First-principles data

DFT (r2SCAN) run on AlLiAg2Sc4 in R-3m finished: ΔEf = -0.23 eV per atom